wurtzite aluminum nitride, V_N-Li_Al pair, charge 0, spin 1/2, about Cs symmetry, nucleus: Al with 3 N at 1.82 to 1.84 Å, 3.45 Å from the atom with the most spin by DD-PBE0 on HSE06 geometries => aluminum-27 nuclear quadrupole coupling eQV_zz/h 27.2 MHz, spin-up minus spin-down electron count in the atom's Voronoi cell 0.145 electrons